DFT-PBE gives NaLaTe₂ in R3̄m, #166 a magnetization M of 0.00 μB/atom.
DFT-r2SCAN gives Na₃La₃Sn₂Ge in Pmc2₁, #26 a density of 5.01 g/cm³, a crystal binding energy relative to isolated atoms of 3.42 eV per atom and an electronic density of states at the Fermi level N(EF) of 0.09 per eV per atom.
optB86b-vdW gives TlAgS in P2₁/m, #11 an atomic volume of 25.0 A^3/atom.
DFT-HSE06 predicts that CaMg₂CdS₄ in Pmn2₁, #31 has a calculated bandgap of 3.86 eV.
r²SCAN+rVV10 gives SrLaAsTe in P4/nmm, #129 a density of 5.41 g/cm³ and a crystal binding energy relative to isolated atoms of 4.80 eV per atom.
DFT-r2SCAN gives Na₂AuBi in Cmme, #67 a magnetization M of 0.00 μB/atom.
DFT-r2SCAN gives HfTaTc₂ in Fm3̄m, #225 a formation energy per atom of -0.56 eV per atom.
r²SCAN+rVV10 gives CuVO₃ in Pnma, #62 a magnetization M of 0.00 μB/atom.
DFT-r2SCAN gives LaGdO₃ in P3m1, #156 a calculated bandgap of 4.36 eV.
r²SCANh predicts that Ba₄Fe₃TiO₁₂ in Cm, #8 has a formation energy per atom of -2.50 eV per atom.
DFT-r2SCAN gives Sc4Pt7Ga6 in R-3m a density of 10.85 g/cm³, an energy above the convex hull of competing phases of 125 meV atom⁻¹, a crystal binding energy relative to isolated atoms of 5.26 eV per atom and an electronic density of states at the Fermi level N(EF) of 0.26 per eV per atom.
DFT-HSE06 gives KPbIO₆ in P312, #149 a calculated direct gap Eg^dir of 3.22 eV.
DFT-r2SCAN predicts that NbPdP₈ in C2, #5 has a density of 4.22 g/cm³, an energy above the convex hull of competing phases of 139 meV atom⁻¹, a crystal binding energy relative to isolated atoms of 4.00 eV per atom and an electronic density of states at the Fermi level N(EF) of 0.44 per eV per atom.
r²SCAN+U predicts that Sr4Fe2O7 in C2/m has a magnetization M of 0.00 μB/atom.
r²SCAN with spin-orbit coupling in second variation gives FeOsCl₈ in C2/c, #15 an orbital moment mL of the most magnetic atom calculated with r²SCAN of 0.025 μB.
r²SCAN+rVV10 gives KAcTc2O6 in P4/mmm a magnetization M of 0.00 μB/atom.
r²SCAN+rVV10 gives Ba2Ag17 in R-3m a shear modulus G of 27 GPa and an elastic modulus of 73 GPa.
DFT-r2SCAN predicts that Cu₂(PO₄)Cl in P2₁/c, #14 has an average potential for lithium uptake down to 1.5 V of 3.22 V, a capacity for lithium uptake on discharge to 1.5 V of 416 mAh/g, a volume change on Li uptake down to 1.5 V of 23 % and a proportion of total capacity available from complete Cu reduction of 100 %.
DFT-r2SCAN gives Ce₂GdTh₆ in I4mm, #107 a density of 10.61 g/cm³, an energy above the convex hull of competing phases of 33 meV atom⁻¹, a crystal binding energy relative to isolated atoms of 5.26 eV per atom and an electronic density of states at the Fermi level N(EF) of 1.39 per eV per atom.
DFT-r2SCAN gives Mn2SiP3 in Imm2 a density of 3.26 g/cm³, a crystal binding energy relative to isolated atoms of 3.88 eV per atom and an electronic density of states at the Fermi level N(EF) of 0.137 per eV per atom.
r²SCAN+U+rVV10 gives Ba₂CoO₃I in P4/nmm, #129 a density of 5.99 g/cm³.
When Mg2TiO4 (Fd-3m) is measured, the density is 3.53 g/cm³ (298 K). DFT-r2SCAN predicts that Mg2TiO4 in R-3 has a density of 2.75 g/cm³ and a crystal binding energy relative to isolated atoms of 5.86 eV per atom.
When PbF4 (I4/mmm) is measured, the cohesive energy is 3.02 eV per atom (heats of formation). When PbF4 (tetragonal, I4/mmm) is measured, the density is 6.7 g/cm³ (298 K). DFT-r2SCAN gives PbF₄ in I4₁/a, #88 a density of 7.17 g/cm³, an energy above the convex hull of competing phases of 9 meV atom⁻¹ and a crystal binding energy relative to isolated atoms of 3.32 eV per atom.
DFT-r2SCAN gives LuNi2Tl in Fm-3m a formation energy per atom of -0.20 eV per atom.
DFT-r2SCAN predicts that ReCo2Be20 in Fd-3m has a density of 4.08 g/cm³, an energy above the convex hull of competing phases of 14 meV atom⁻¹, a crystal binding energy relative to isolated atoms of 4.17 eV per atom and an electronic density of states at the Fermi level N(EF) of 0.24 per eV per atom.
DFT (LDA) predicts that GdMoC₂ in Pnma, #62 has a largest atomic magnetic moment of 6.77 μB, a volume magnetization μ0M of 0.00 T, a magnitude of the spin polarization at the Fermi level of 0.0 % and an E(lowest non-FM order) − E(FM) of -3 meV per magnetic atom.
r²SCAN+rVV10 gives InSn₂GeTe in P3̄m1, #164 a density of 5.63 g/cm³, an energy above the convex hull of competing phases of 26 meV atom⁻¹, a crystal binding energy relative to isolated atoms of 3.38 eV per atom and an electronic density of states at the Fermi level N(EF) of 0.01 per eV per atom.
r²SCAN+U predicts that Mn2TiRuO6 in Ibca has a largest atomic magnetic moment of 4.07 μB, a volume magnetization μ0M of 0.84 T, a magnitude of the spin polarization at the Fermi level of 100 % and an E(lowest non-FM order) − E(FM) of 4 meV per magnetic atom.
DFT-PBE predicts that V₆AlP in Pm3̄, #200 has a density of 5.76 g/cm³, an energy above the convex hull of competing phases of 27 meV atom⁻¹, a crystal binding energy relative to isolated atoms of 5.28 eV per atom and an electronic density of states at the Fermi level N(EF) of 1.68 per eV per atom.
r²SCAN linear response predicts that SrFe2O3Cl2 in Immm has a magnon bandwidth from linear-response theory of 114 meV, a Curie-Weiss temperature from linear response of -1011 K and a magnon velocity vm calculated by the linear-response method of 47.8 km/s.
r²SCAN+rVV10 predicts that Zr₂TeBr₆ in C2/m, #12 has a relative mass loss Δm/m0 for the first Br removal step of 15.2 %.
DFT-r2SCAN gives Lu6Ni16Si7 in Fm-3m an atomic volume of 13.2 A^3/atom.